First-principles data

Task: estimate the ωB97X-D3(BJ) result for gaseous Cr(CO)5(NH3)⁻ (doublet, in loosely held pieces, anion of: amminepentacarbonylchromium).
Answer: minimum Cr-C distance 1.815 Å and r(Cr-N) 3.546 Å